Computed values

DFT (PBEsol) gives lateral F diffusion within the coincidence-lattice interface of Ir(111) on Ti-terminated TiN(111) (16:13 supercell match, relative rotation 13.9°, with the strain (0.8% and 0.8%) applied to TiN) (remark: the same calculation in r2SCAN missed its lab check; an idealized interface) a F interstitial migration barrier along [-101] of 2.10 eV and a F interstitial migration barrier along [1-21] of 2.10 eV.